Simulation summary

Q: What does r2SCAN+rVV10//rev-vdW-DF2 give for the reaction C2H2* → 2 CH* on Ni(111) (remark: the same calculation in rev-vdW-DF2 missed its lab check)?
A: The transition-state energy relative to the adsorbed reactant is 1.18 eV and the saddle-point energy with respect to the gaseous reactant is -1.81 eV.

Task: estimate the LAK on r2SCAN geometries result for a Zn atom (bonded to 4 O at 1.88 to 2.19 Å) in non-crystalline InGaZnO4 formed by cooling at 270 kelvin per picosecond (defect-free, melt-quenched sample 3) (remark: such values missed their lab check; a learned potential made the glass).
Answer: ⁶⁷Zn NQCC (C_Q) -23.4 MHz

Task: estimate the transition-state theory on RPBE//r2SCAN+rVV10 result for the etch step (*O)3ZrF + HF(g) → (*O)2ZrF2···*OH (HF adding across the Zr-O back bond; Zr in place of the reacting Si atom) on hydroxylated (101) face of α-cristobalite (SiO2) bearing 4.9 Q³ silanols per nm² (periodic slab with a lateral area of 1.63 nm²) (remark: r2SCAN+rVV10 missed its lab check on barriers; a lower adsorbed state, with the proton already passed, may exist; a lower path may exist).
Answer: base-10 logarithm of the first-order rate constant in s⁻¹ for reaction of the adsorbed reactant at 25 °C 7.9, base-10 logarithm of the first-order rate constant in s⁻¹ for reaction of the adsorbed reactant at 250 °C 10.1 and base-10 logarithm of the first-order rate constant in s⁻¹ for reaction of the adsorbed reactant at 600 °C 11.3

Task: estimate the LAK + Boltzmann transport with a constant mean free path result for Mo3Si4Y2 in P21/c (at the r2SCAN equilibrium geometry, lattice constants ordered c < a < b) (remark: the same calculation in r2SCAN missed its lab check).
Answer: Hall carrier density at 295 K from the absolute value of the average Hall coefficient 0.376 ×10²² cm⁻³ and ratio of Hall mobility to mean free path (in nm) at 295 K 2.89 cm²/(V s)

Q: What does TASK on r2SCAN geometries give for O-doped GaN (P63mc, 2.08% of N sites substituted, 9.2×10²⁰ cm⁻³) (periodic charge-neutral doping, pristine r2SCAN lattice constants, SOC not included) (remark: the same calculation in HSE06 missed its lab check)?
A: The calculated band gap change of the undoped host at the same electron concentration in a jellium background is -0.034 eV, the optical band gap widening (undoped host, same electron concentration, jellium background) is 1.285 eV, the optical mass of the pristine host at the same free-electron density with compensating jellium is 0.405 m_0 and the unscreened ωp of the jellium-compensated pristine host at equal electron concentration is 1.76 eV.

Q: What does r2SCAN give for an O atom (bonded to 4 In at 2.11 to 2.26 Å) in amorphous indium-zinc oxide (5:1 In:Zn) (defect-free, melt-quenched sample 2) (remark: such values missed their lab check; a learned potential made the glass; the sign means little, as η is near 1)?
A: The ¹⁷O C_Q is -2.32 MHz and the electric field gradient asymmetry parameter is 0.95.

Task: estimate the r2SCAN+rVV10 result for W2 cluster on Ru(0001) (most stable isomer lying flat on the surface).
Answer: shortest W-W internuclear distance in the cluster 2.94 angstrom, minimum distance to surface Ru atoms 2.30 angstrom, qB(cluster) 0.89 e, net spin magnetization of the cluster by Hirshfeld partitioning 0.0 μB and cluster–support adhesion energy, E_adh (gas-phase cluster fixed in the adsorbed geometry as reference, positive for binding) 11.63 eV

Q: What does HSE06 give for a substitutional yttrium atom in Ge-I (spin magnetic moments of 0 and 1 μB in charge states +1 and 0, respectively) (remark: it has rearranged away from the named sites; one charge is never the lowest (negative U); from an extrapolated curve; such barriers missed their lab check, and real ones can be far lower)?
A: The Eb,n (classical, CC diagram, q = +1 before capture) is 2.50 eV and the ΔEb for hole capture, q = 0 (classical, from potential energy curves along the configuration coordinate) is 0.00 eV.

Q: What does r2SCAN+rVV10 give for the reaction MoCl5 → MoCl4* + Cl* at a full inhibitor layer of methanesulfonic acid (bound by MeSO3H → CH3SO3* + ½ H2; 5.9 per nm²), less one molecule per cell, on pristine Mo(110) (lateral cell area: 1.54 nm²) (remark: an unconfirmed saddle; the reference layer relaxed to a lower form)?
A: The reacting Mo-Cl distance at the transition state (shorter of two) is 2.39 angstrom and the longer reacting Mo-Cl distance at the transition state is 3.13 angstrom.

Q: What does ωB97M-V//ωB97X-D3(BJ) give for gaseous HfFCl2 (name: dichlorofluorohafnium)?
A: The Hf 6s AO contribution to the excess-electron MO (optimized anion) is 47 %, the Hf 5d AO contribution to the excess-electron MO (optimized anion) is 46 %, the proportion of the added electron's orbital lying outside the occupied shells of the free atoms at the optimized anion geometry is 6 % and the root-mean-square radius of the excess electron's orbital at the optimized anion geometry is 2.0 angstrom.

Task: estimate the scalar-relativistic r2SCAN result for a free pair of neutral cesium and tungsten atoms (most stable electronic state found, E = 0 for the dissociated atoms) (remark: not checked against measurements).
Answer: two-body interaction energy at 0.4 Å separation 8613.2 eV, two-body interaction energy at 0.45 Å separation 5960.5 eV, two-body interaction energy at 0.5 Å separation 4271.2 eV, two-body interaction energy at 0.6 Å separation 2353.5 eV, two-body interaction energy at 0.7 Å separation 1354.3 eV and two-body interaction energy at 0.8 Å separation 806.3 eV

Task: estimate the ωB97X-D3(BJ) result for the transition state of the gas-phase ligand exchange Ru(Me-amd)2(CO)2 + Si2H6 → RuH(Me-amd)(CO)2 + CH3NC(CH3)N(CH3)SiH2SiH3 (singlet path, step 2 of 2; Me-amd: N,N'-dimethylacetamidinate).
Answer: imaginary frequency magnitude 77 cm⁻¹, length of the extra ruthenium-silicon bond connecting the two reaction partners 2.61 angstrom, Mayer bond order of the additional Ru–Si bond between the two reactants 0.35 and Hirshfeld charge of the first reactant fragment 0.14 e

Task: estimate the ωB97M-V/C-PCM//B3LYP-D4 result for the aqueous cleavage of the Ge-Si bond of Ge(SiH3)(OH)2-SiH3 (a cluster model of SiGe) by HO2⁻ (keeping its O-O bond) (3 further explicit waters, etchant at 1 mol/L, associative path) (remark: this method missed its lab check).
Answer: ΔG(separated reactants → reactant complex) at 25 °C 1.5 kJ/mol, ΔG(INT) vs. separated reactants (adduct, 25 °C) 4.4 kJ/mol, ΔG‡ of the second TS (Ge–Si scission with H transfer, 25 °C) measured from the separated reactants 84.1 kJ/mol and G_rel of the product complex (25 °C, reference: infinitely separated reactants) -23.6 kJ/mol

Task: estimate the harmonic transition-state theory on rev-vdW-DF2 result for the reaction Ir(MeCp)(cod)* → Ir(cyclo[C(CH2)CHCHCHCH])(cod)* + H* on Ir(111) precovered with 0.6 (MeCp) per nm² (1.61 nm² cell, cod: 1,5-cyclooctadiene) (remark: this method missed its lab check on clean surfaces' barriers; may be too fast, as any rise to the separated fragments isn't counted).
Answer: log10(kf/s⁻¹) at 200 °C 5.4, log10(kf/s⁻¹) at 300 °C 6.7 and log10(kf/s⁻¹) at 400 °C 7.6

Q: What does HSE06-D3(BJ)//r2SCAN+rVV10 give for the reaction H* + H* → H2(g) (recombinative desorption) at neighbouring atoms of two dimers in one row (Ge-H and Ge-H) on H-covered Si(001)-2×1, with its top layer of Ge (2.36 nm² slab cell) (remark: r2SCAN+rVV10 missed its lab check on barriers)?
A: The activation energy is 1.73 eV, the reverse barrier from the adsorbed products is 0.03 eV and the ΔE‡_overall, largest rise from any state to a subsequent one, desorption step included is 1.78 eV.

Task: estimate the ωB97M-V//PBE0-D3(BJ) result for gaseous Ge(hmds)2 (hmds: bis(trimethylsilyl)amido).
Answer: electronic ground-state spin multiplicity 1

Q: What does HSE06 on r2SCAN geometries give for an O atom (neighbours Ga at 1.90 Å (which has 4 O), Ga at 1.99 Å (4 O), Ga at 2.08 Å (6 O), Ga at 2.09 Å (5 O); 2.26 Å from the defect) at an O vacancy (charge +1; the missing O was bonded to 3 Ga; nearest metals Ga at 1.7 Å, Ga at 1.9 Å, Ga at 2.0 Å, Ga at 3.1 Å and Ga at 3.4 Å) in amorphous Ga2O3 (a-Ga2O3) (remark: a learned potential made the glass; this form is never the stable one in HSE06)?
A: The s-projected atomic spin population (PAW sphere) is 0.017 electrons and the p-projected spin density integrated over the atomic PAW sphere is 0.090 electrons.

Q: What does ωB97M-V//ωB97X-D3(BJ) give for the gas-phase ligand-exchange reaction MoCl4 + AlI3 → MoCl3I + AlClI2 (remark: not checked against measurements)?
A: The molar reaction enthalpy ΔrH at T = 298 K is -16.1 kJ/mol, the molar Gibbs energy change on reaction at 100 °C and a pressure of 1 bar is -23.4 kJ/mol, the molar Gibbs energy change on reaction at 200 °C and a pressure of 1 bar is -25.3 kJ/mol, the molar Gibbs energy change on reaction at 300 °C and a pressure of 1 bar is -27.3 kJ/mol and the molar Gibbs energy change on reaction at 400 °C and a pressure of 1 bar is -29.3 kJ/mol.

Q: What does HSE06 (partly with r2SCAN force constants) + T-matrix and Boltzmann transport give for a copper interstitial defect in rock-salt MgO (charge +1, defect conc. 1E20 cm-3, w/o free-carrier scattering) (remark: the same calculation in r2SCAN missed its lab check on dopants that give free carriers; the defect's scattering is probably a little low; rough, as an atom is too loosely held to be harmonic)?
A: The average inverse phonon lifetime due to defects at 2 THz is 910 ns⁻¹, the average inverse phonon lifetime due to defects at 3 THz is 570 ns⁻¹, the average inverse phonon lifetime due to defects at 4 THz is 310 ns⁻¹, the average inverse phonon lifetime due to defects at 6 THz is 320 ns⁻¹, the average inverse phonon lifetime due to defects at 8 THz is 190 ns⁻¹ and the average inverse phonon lifetime due to defects at 12 THz is 290 ns⁻¹.

Task: estimate the RPBE//rev-vdW-DF2 result for *AlH(CH3)2Br → *Al(CH3)2Br + *H on Al3Ta(110) (Al-terminated).
Answer: transition-state energy relative to the adsorbed reactant 0.69 eV

Q: What does transition-state theory on optB88-vdW//r2SCAN+rVV10 give for the reaction N-H* + MoO2Cl2 → N-MoO2Cl* + HCl at a full inhibitor layer of pivalic acid (bound by tBuCOOH + NH2* → C5H9O2* + NH3; 3.4 per nm²), less one molecule per cell, on amorphous Si3N4 film surface with NH2 and NH site densities of 4.3 and 4.3 nm⁻², respectively (1.16 nm² surface unit cell, gas-phase pressure of 10 Pa) (remark: not checked against measurements; its edge-sharing tetrahedra may be unusually reactive; one patch of a glass that a learned potential made; the slab has a lower form; with estimated vibrations)?
A: The activation energy of the reaction from the adsorbed state, from the local Arrhenius slope at 400 °C is 1.44 eV, the log10(k/s⁻¹) from the adsorbed state at 400 °C is 2.5, the log10 of the back-reaction rate constant in s⁻¹ at 400 °C is 11.4 and the base-10 logarithm of the reactive sticking coefficient, 400 °C is -8.3.

Task: estimate the r2SCAN-D4//ωB97X-D3(BJ) result for the ionizing electron–CH2CHO collision producing HCO + CH2⁺ + 2e in the gas phase (parent molecule: vinoxy radical) (remark: not checked against measurements).
Answer: thermochemical threshold Eth(0 K) 14.74 eV

Q: What does HSE06 on r2SCAN geometries give for an In atom (with a share of the trapped electrons; neighbours O at 2.14, 2.27, 2.31 and 2.50 Å; nearest metal In at 2.93 Å; 2.01 Å from the defect) at an O vacancy (charge 0; the missing O was bonded to 2 In and 1 Ga; nearest metals In at 2.0 Å, In at 2.4 Å, Ga at 2.6 Å, Zn at 3.1 Å and In at 3.8 Å) in a-InGaZnO (In:Ga:Zn = 1:1:2) (remark: such values missed their lab check, which had only other elements; a learned potential made the glass)?
A: The indium-115 quadrupolar coupling C_Q is -333 MHz and the electric field gradient asymmetry parameter is 0.20.

Q: What does r2SCAN give for an O atom (bonded to 1 Ga and 3 Zn; 3.58 Å from the defect) at an O vacancy (charge 0; the missing O was bonded to 1 Ga and 2 Zn; nearest metals Ga at 1.6 Å, Zn at 1.6 Å, Zn at 1.7 Å, Zn at 3.2 Å and Ga at 3.3 Å) in amorphous gallium-zinc oxide (1:5 Ga:Zn) (remark: not checked against measurements; a learned potential made the glass; with the core hole its sign may differ)?
A: The initial-state ΔBE(O 1s) vs. the O mean in the defect-free film is 0.22 eV and the O 1s binding energy shift in the initial-state approximation, relative to the same atom without the defect is -0.16 eV.